- adsorbed Ti atom on the Si termination of C54 TiSi₂(011), top atoms shifted to the lowest form found in the cut's own cell, with a the shortest axis and c the longest: DFT (PBEsol) (remark: not checked against measurements; its lowest form is Si vacancy plus Si adatom plus Ti adatom; a lower form of the defect may exist; this form of the face wouldn't be stable in equilibrium) effective formation energy, measured from the perfectly stoichiometric bulk crystal at 300 °C 0.29 eV
- Si adatom on PdSi(001) (MnP prototype, Si-terminated), ideal cut, lowest-energy termination: RPBE (remark: not checked against measurements; its lowest form is Si vacancy plus 2 × Si adatom; a lower form of the defect may exist; may depend on the cell's size; may not be converged with the cell's size; this ideal face wouldn't be stable in equilibrium) effective formation energy, measured from the perfectly stoichiometric bulk crystal at 300 °C -1.90 eV
- Mo_ad on the Si-terminated (112) surface of MoSi₂ (C11b), top atoms shifted to the lowest form found in the cut's own cell: RPBE (remark: not checked against measurements; may depend on the cell's size; uses lower magnetic states in which it wasn't relaxed; this form of the face wouldn't be stable in equilibrium; may not be converged with the cell's size) effective formation energy, measured from the perfectly stoichiometric bulk crystal at 300 °C 1.99 eV